First-principles data

transition-state theory on optB88-vdW//r²SCAN+rVV10 (no better than guessing on published processes) predicts that the initial uptake of MoF6 with no inhibitor on bare Mo(110) versus amorphous Si2N2O with 1.7 NH2, 3.4 OH and 3.4 NH per nm² (p$_{precursor}$ = 10 Pa) (remark: r2SCAN+rVV10 missed its lab check on sticking probabilities; first steps on ideal surfaces, not a film's selectivity; one patch of a glass that a learned potential made; the slab has a lower form; this approach missed its lab check on selectivity; uptake on Mo(110) may be too high) has a log10[uptake rate on Mo(110) / uptake rate on Si$_{2}$N$_{2}$O] at 250 °C of 1.7, a log10[uptake rate on Mo(110) / uptake rate on Si$_{2}$N$_{2}$O] at 400 °C of 2.5 and a log10[uptake rate on Mo(110) / uptake rate on Si$_{2}$N$_{2}$O] at 550 °C of 3.0.